compound & space group & case & theory & remark & result \\
\hline
the reaction SiH3OC(CH3)(CHC(CH3)(O))* → SiH2OC(CH3)(CHC(CH3)(O))* + H* on Si-terminated CoSi2(111) & - & - & harmonic transition-state theory on RPBE//rev-vdW-DF2 & the saddle is mainly another motion than the bond's breaking & log10 of the backward rate constant in s⁻¹ (300 °C, per site at unit coverages) 2.0; log10 of the reaction probability per collision from the gas (300 °C) -13.9 \\
B82-Zr2Al & P63/mmc & r2SCAN structure & r²SCAN + Boltzmann transport with a constant mean free path & this method missed its lab check & apparent carrier density from the size of the mean Hall coefficient at 295 K 5.44 ×10²² cm⁻³; Hall mobility at 295 K per nm of mean free path 0.906 cm²/(V s) \\
loss of one H atom from adsorbed CH$_2$C to the Ru(10-11) surface, leaving CHC* and H* & - & - & rev-vdW-DF2 & this method missed its lab check & activation barrier from the adsorbed reactant 0.39 eV \\
4H-SiC (P63mc) doped with gallium to 3.0×10²¹ cm⁻³ (6.25% of the carbon sites) & - & periodic array of neutral dopants, site beside 4 Si (hexagonal), at the undoped r2SCAN lattice, site symmetry 3m, no spin-orbit coupling & r2SCAN & not checked against measurements; another form is close in energy, and other methods may prefer it & band velocity relative to the undoped band's (corrected for the array's band folding, valence band, at the level that one hole per dopant would reach) 0.76; spectral weight kept by the unfolded band (valence band, at the level that one hole per dopant would reach) 63 %; share of the band on Ga (valence band, at the level that one hole per dopant would reach) 0.5 %; share of the band on the replaced atom before doping (valence band, at the level that one hole per dopant would reach) 4.6 % \\
wurtzite AlN with Ca on 8.33% of the cation sites and Ge on 8.33% of the cation sites & - & stress-free, one quasi-random Al40Ca4Ge4N48 cell & HSE06 & this method missed its lab check & calculated band gap (counting any defect levels) 3.88 eV \\
restructured amorphous SiO$_2$ surface bearing OH groups following uptake of 2.8 HF per nm² & - & reaction HF(g) → HF(surface, split or whole), 1.45 nm² cell & r²SCAN+rVV10 & not checked against measurements; a rebuilt layer, which a real surface needn't reach; one patch of a glass that a learned potential made & mean reaction energy (from zero up to this coverage) -1.02 eV; mean reaction energy (from 1.4 per nm² up to this coverage) -0.99 eV \\
the gas-phase reaction HfI4 + Si(NH2)3 → HfI3 + SiI(NH2)3 & - & second reactant: a molecular model of a K centre, which is a threefold Si with an unpaired electron; surface modeled: silicon nitride & r²SCAN-D4//ωB97X-D3(BJ) & not checked against measurements; the pair has a much lower bound form, so the molecule may stay on the site instead; strong spin-orbit coupling is left out & reaction enthalpy at 298 K 14.1 kJ/mol \\
loss of one Cl atom from adsorbed SiCl(CH$_3$)$_3$ to the Ir(111) surface, leaving Si(CH$_3$)$_3$* and Cl* & - & - & harmonic transition-state theory on rev-vdW-DF2 & this method missed its lab check on barriers & log10 of the forward rate constant in s⁻¹ (200 °C) 3.7; log10 of the forward rate constant in s⁻¹ (300 °C) 5.2; log10 of the forward rate constant in s⁻¹ (400 °C) 6.2; log10 of the backward rate constant in s⁻¹ (300 °C, per site at unit coverages) -0.3; log10 of the reaction probability per collision from the gas (300 °C) -5.7 \\